Simulation summary

Formula & Space group & Case & Method & Remark & Result \\
\hline
reaction [Al(C2HO4)(H2O)4]²⁺ ⇌ [Al(C2O4)(H2O)4]⁺ + H⁺ in aqueous solution & - & ligand, in any protonation state: oxalate & PBE0-D3(BJ)/SMD//B3LYP-D4 with 12 explicit outer waters & the same calculation in ωB97M-V/SMD missed its lab check; the method's mean absolute error on like measurements is 2.2 log units & pKa at 25 °C -7.0 \\
rutile SnO2 & P42/mnm & C on O's site, charge +2, C1 symmetry, local vibrational mode: the highest of 3, mainly a stretch of O-C & r2SCAN & its lab check passed, but had no case like this & isotope shift of the harmonic wavenumber (¹³C in place of ¹²C at the defect's C) -35.0 cm-1; isotope shift of the harmonic wavenumber (¹⁸O in place of ¹⁶O at an O 1.27 Å from the defect's C) -26.2 cm-1 \\
chlorinated monoclinic HfO2(-111), with 9.2 Cl per nm² & - & top Hf atom (originally bonded to 4 O and 3 Cl) carrying 3 acac (the surface has 3 Cl fewer), 1.31 nm² cell & r2SCAN+rVV10 & a state may be metastable; crowded by its periodic images; includes the strain of a crowded layer & Bader charge of the Hf atom 2.77 e; total Bader charge of the ligands -1.97 e; outward displacement of the Hf atom 4.29 Å; length of the Hf atom's shortest bond to the surface 2.61 Å; number of the Hf atom's remaining bonds to the surface 1 \\
product adduct of Si(OH)(OSiH3)3 and CH3CH2OCH3 resulting from the gas-phase reaction between CH3CH2OH and Si(OCH3)(OSiH3)3 & - & singlet; second reactant: a molecular model of a methoxy group; surface modeled: silica & PW6B95-D3(BJ)//ωB97X-D3(BJ) & not checked against measurements & enthalpy at 298 K relative to the separated reactants -52.9 kJ/mol \\
SnCl4 on clean Si(100)-p(2×2) with buckled dimers & - & coverage 0.85 per nm², reacted: split into SnCl2 (on Si) and 2 × Cl (on Si), 2 Sn-Cl bonds opened & ωB97M-V//r2SCAN+rVV10 & the same calculation in r2SCAN+rVV10 missed its lab check; other products may be lower & reactive adsorption energy from the gas (negative if exothermic) -5.49 eV \\
MgCu2-type HfMo2 & - & r2SCAN structure & r2SCAN + Boltzmann transport with a constant mean free path & not checked against measurements & transverse orbital magnetoresistance Δρ/ρ (averaged over three axes, with field times mean free path at 100 T nm) 0.51 %; transverse orbital magnetoresistance Δρ/ρ (averaged over three axes, with field times mean free path at 1000 T nm) 23 %; longitudinal orbital magnetoresistance Δρ/ρ (averaged over three axes, with field times mean free path at 100 T nm) 0.11 %; longitudinal orbital magnetoresistance Δρ/ρ (averaged over three axes, with field times mean free path at 1000 T nm) 3.7 % \\
Al(C2H5)2Cp adsorbed on Al/Rh-terminated RhAl(110) & - & - & r2SCAN+rVV10//rev-vdW-DF2 & the same calculation in rev-vdW-DF2 missed its lab check & formation energy (against Al(C2H5)2Cp(g)) -3.01 eV; formation energy (against Al(s), CH4(g) and H2(g)) 6.65 eV \\
AsH3 adsorbed on bare Ru(0001) & - & coverage 0.99 per nm², reacted: split into As (on Ru) and 3 × H (on Ru), 3 As-H bonds opened & rev-vdW-DF2 & the same calculation in r2SCAN+rVV10 missed its lab check; other products may be lower & reactive adsorption energy from the gas (negative if exothermic) -4.29 eV \\
gaseous ZnS & - & name: zinc monosulfide & ωB97M-V//ωB97X-D3(BJ) & - & Zn 4s share of the extra electron's orbital in the relaxed anion 42 %; S 3p share of the extra electron's orbital in the relaxed anion 38 %; share of the extra electron's orbital in the relaxed anion that lies outside the free atoms' occupied shells 18 %; root-mean-square radius of the extra electron's orbital in the relaxed anion 2.2 Å \\
surface reaction Si2H6* → SiH3SiH2* + H* on the Si-terminated IrSi(011) surface (axes b < a < c) & - & - & rev-vdW-DF2 & it probably has a faster way to split & Si-H distance in the transition state (breaking bond) 1.64 Å; magnitude of the transition state's imaginary frequency (rigid slab) 129 cm-1; net Bader charge on the adsorbate in the transition state -0.13 e; zero-point correction to the forward barrier 0.01 eV \\
boron nitride & F-43m, No. 216 & complex of O incorporated on the N sublattice and O incorporated on the N sublattice, charge 0 & r2SCAN & such values missed their lab check & initial-state N 1s binding-energy shift from the perfect crystal (mean over 2 atoms 2.1 Å from the defect's centre) 0.06 eV; initial-state N 1s binding-energy shift from the perfect crystal (mean over 2 atoms 3.1 Å from the defect's centre) 0.10 eV; initial-state N 1s binding-energy shift from the perfect crystal (mean over 2 atoms 3.4 Å from the defect's centre) 0.07 eV; initial-state N 1s binding-energy shift from the perfect crystal (one atom 3.6 Å from the defect's centre) 0.08 eV; initial-state N 1s binding-energy shift from the perfect crystal (one atom 3.8 Å from the defect's centre) -0.43 eV \\
hydroxylated monoclinic ZrO2(-111), with 4.5 bridging OH per nm², after adsorbing 4.5 HF per nm² & - & 1.33 nm² cell & r2SCAN+rVV10 & a rebuilt layer, which a real surface needn't reach & mean Bader charge (added H bonded to 1 O) 0.62 e; mean H-O bond length (added H bonded to 1 O) 0.970 Å \\
low-density amorphous structure of InGaZnO4 at 5.53 grams per cubic centimetre & - & O atom (bonded to 3 Ga at 1.85 to 2.02 Å), defect-free, quenched sample 8 & r2SCAN & such values missed their lab check; a learned potential made the glass & quadrupole coupling C_Q of ¹⁷O 5.41 MHz; field-gradient asymmetry η 0.43 \\
tantalum at the Σ9 (221)[1-10] symmetric tilt grain boundary in bcc molybdenum & - & one solute atom per 0.89 nm² & PBEsol & the same calculation in r2SCAN missed its lab check & segregation energy from a substitutional site in bulk Mo (negative if bound) (most stable site) -0.35 eV \\
CoSi & P213 & free-standing 1.1 nm thick (100) film, 20 atomic layers, both faces Co/Si-terminated and cut 0.87 Å above the next Co/Si layer, with 5.2 H atoms/nm² adsorbed in an ordered layer on the top face, 300 K, current along the more conductive in-plane <100> axis, by projection on atomic spheres & r2SCAN & magnetic here, unlike the bulk, perhaps spuriously; functionals differ widely on its moments & share of the ballistic conductance (layer 12 from the top, Co) 7.5 %; share of the ballistic conductance (layer 13 from the top, Co) 7.8 %; share of the ballistic conductance (layer 14 from the top, Si) 0.8 %; share of the ballistic conductance (layer 15 from the top, Si) 0.7 %; share of the ballistic conductance (layer 16 from the top, Co) 7.8 %; share of the ballistic conductance (layer 17 from the top, Co) 17.9 % \\
amorphous SiO2 with 4.1×10¹⁴ OH/cm² & - & reaction O-H* + RuCpEt(CO)2 → O-Ru(C5H5)(CO)2* + C2H6 (RuCpEt(CO)2 = dicarbonyl(cyclopentadienyl)(ethyl)ruthenium), 1.45 nm² cell, gas at 10 Pa & transition-state theory on HSE06-D3(BJ)//r2SCAN+rVV10 & r2SCAN+rVV10 missed its lab check on sticking probabilities; an approximate top, which may be no true saddle; one patch of a glass that a learned potential made; the slab has a lower form & Arrhenius activation energy of the reaction from the adsorbed state (250 °C) 1.10 eV; log10 of the rate constant of the reaction from the adsorbed state in s⁻¹ (250 °C) 3.5; log10 of the reverse rate constant in s⁻¹ (250 °C) -2.6; log10 of the reaction probability per collision (250 °C) -5.6 \\